amorphous InGaZnO4 (a-InGaZnO4), O atom (bonded to 3 Ga; 2.76 Å from the defect) at an O vacancy holding one H (charge -1; as H on metal; the missing O was bonded to 1 In and 2 Ga; nearest metals Ga at 1.5 Å, Zn at 1.6 Å, Zn at 2.3 Å, Ga at 2.5 Å and Ga at 3.0 Å) | r²SCAN (remark: such values missed their lab check; a learned potential made the glass; metals trap two of the electrons, and in HSE06 such forms are almost never as stable as charge +1) | quadrupole coupling C_Q of ¹⁷O 4.99 MHz | field-gradient asymmetry η 0.28
a-In–Ga–Zn–O with cation ratio In:Ga:Zn = 4:1:1, O atom (bonded to 4 In at 2.10 to 2.23 Å), pristine, quenched model 2 | HSE06 on r²SCAN geometries (remark: such values missed their lab check; a learned potential made the glass; the sign means little, as η is near 1) | quadrupole coupling C_Q of ¹⁷O 2.73 MHz
amorphous In-Ga-Zn oxide (In:Ga:Zn = 2:2:1), O atom (bonded to 2 Ga and 1 Zn; 3.91 Å from the defect) at interstitial H (charge +1; as a hydroxyl; nearest metals Zn at 2.3 Å, In at 2.5 Å, Zn at 2.6 Å, In at 2.6 Å and In at 2.8 Å) | HSE06 on r²SCAN geometries (remark: such values missed their lab check; a learned potential made the glass) | quadrupole coupling C_Q of ¹⁷O 6.36 MHz
a-In–Ga–Zn–O with cation ratio In:Ga:Zn = 1:2:1, O atom (bonded to 1 In and 2 Ga; 3.90 Å from the defect) at an O vacancy holding one H (charge -1; as H on metal; the missing O was bonded to 1 Ga and 3 Zn; nearest metals Zn at 1.7 Å, Zn at 1.8 Å, Zn at 2.3 Å, Ga at 2.8 Å and In at 3.5 Å) | r²SCAN (remark: such values missed their lab check; a learned potential made the glass; metals trap two of the electrons, and in HSE06 such forms are almost never as stable as charge +1) | quadrupole coupling C_Q of ¹⁷O 4.57 MHz | field-gradient asymmetry η 0.55
a-In–Ga–Zn–O with cation ratio In:Ga:Zn = 2:1:1, O atom (bonded to 3 In and 1 Zn; to 3 In and 1 Ga without the defect; 2.46 Å from the defect) at interstitial H (charge -1; as H on metal; nearest metals Ga at 1.5 Å, In at 2.3 Å, In at 2.9 Å, In at 3.1 Å and In at 3.3 Å) | LAK on r²SCAN geometries (remark: such values missed their lab check; a learned potential made the glass; usually not the lowest form at this charge; includes a lasting rearrangement of the glass) | quadrupole coupling C_Q of ¹⁷O 2.54 MHz
amorphous In-Ga oxide (In:Ga = 1:1), O atom (bonded to 3 In and 1 Ga at 2.12 to 2.22 Å), defect-free, quenched sample 2 | LAK on r²SCAN geometries (remark: such values missed their lab check; a learned potential made the glass) | quadrupole coupling C_Q of ¹⁷O 2.84 MHz
amorphous Ga2O3 (a-Ga2O3), O atom (bonded to 3 Ga; 3.45 Å from the defect) at an O vacancy holding two H (charge +2; as one H on metal and a hydroxyl; the missing O was bonded to 3 Ga; nearest metals Ga at 1.8 Å, Ga at 1.9 Å, Ga at 2.2 Å, Ga at 2.8 Å and Ga at 2.9 Å) | LAK on r²SCAN geometries (remark: such values missed their lab check; a learned potential made the glass) | quadrupole coupling C_Q of ¹⁷O 5.73 MHz
amorphous In2O3 (a-In2O3), O atom (bonded to 4 In; 2.95 Å from the defect) at interstitial H (charge -1; as H on metal; nearest metals In at 2.0 Å, In at 2.0 Å, In at 2.6 Å, In at 2.8 Å and In at 3.4 Å) | LAK on r²SCAN geometries (remark: such values missed their lab check; a learned potential made the glass; usually not the lowest form at this charge) | quadrupole coupling C_Q of ¹⁷O -3.29 MHz
a-In–Ga–Zn–O with cation ratio In:Ga:Zn = 1:1:2, O atom (bonded to 2 In and 2 Zn; 2.98 Å from the defect) at an O vacancy holding two H (charge 0; as two H on metals; the missing O was bonded to 1 In and 3 Zn; nearest metals Zn at 1.8 Å, In at 2.1 Å, Zn at 2.1 Å, Zn at 2.6 Å and Zn at 3.5 Å) | HSE06 on r²SCAN geometries (remark: such values missed their lab check; a learned potential made the glass) | quadrupole coupling C_Q of ¹⁷O -3.50 MHz